Calculated properties

Task: estimate the HSE06+D3 result for SrCdI3 (R-3).
Answer: volume 39.6 Å^3/atom